[PBEsol] Nb (columbium) (#229), substitutional lutetium impurity, site fraction 1/32: a-axis lattice constant = 3.285 Å, ⟨d_NN⟩ (dopant site, 8-fold coordination) = 2.927 Å, relative change in volume per atom = 1.122 %
[PBEsol] Ru3CuAl8 (Immm), (010) surface, 12.5 Å film: work function φ = 3.45 eV
[r²SCAN+rVV10] PbTiO₃ (lead(II) titanate) (#12), (010) slab, slab thickness = 5.7 Å: calculated bandgap energy = 2.58 eV
[r²SCAN+D3(BJ)] Hf₂ZrTaS₈ (#12), two-dimensional crystal, N = 2 layers: work function φ = 5.28 eV
[r²SCAN+rVV10] Mg₂Cd₃Se₃Te₂ (#160): calculated bandgap energy = 0.84 eV
[PBEsol] Ta₃Nb₅ (#229): enthalpy of formation = 0.00 eV/atom
[MACE-MPA-0 (machine-learned potential)] MgGeO3 (Cm): θ_D from the mean sound velocity = 515.0 K
[PBEsol] TlMnSbI₆ (#149), neutral iodine vacancy, 27-atom supercell, referenced to the pure elements: energy of formation = 1.89 eV
[SG4] SnGe (#156), neutral tin self-interstitial, 36-site supercell (remark: doubtful: the cell, or its vacuum, may be too small for this result): electronic density of states near the Fermi level (within about 0.4 eV) = 0.283 states/eV per atom
[PBEsol] Ba2In2Bi2P (C2/m): electronic density of states near the Fermi level (within about 0.4 eV) = 0.320 states/eV per atom
[PBEsol] ScZrIn(100) surface (#107), slab thickness = 4.9 Å: electronic density of states near the Fermi level (within about 0.2 eV) = 1.362 states/eV per atom
[r2SCAN] Au₂Ag (#141), neutral gold self-interstitial, gold-rich, 24 atoms/cell: energy of formation = 3.96 eV
[r2SCAN] Mo₃Cr (#223), cobalt substituting for chromium, site fraction 1/8: substitution energy E_sub = -0.13 eV
[r2SCAN] MnFeSi (#189): frequency of the lowest Γ-point optical mode (negative values denote imaginary frequencies) = 137.8 cm-1
[r2SCAN] Ag₄Zn₃(100) surface (#139), slab thickness = 4.6 Å: surface energy = 1.15 J m⁻²
[PET-OMat-S (machine-learned potential)] Ru₂Ge₃ (#116), sulfur substituting for germanium (5-fold site), site fraction 1/24: substitution energy E_sub = 0.94 eV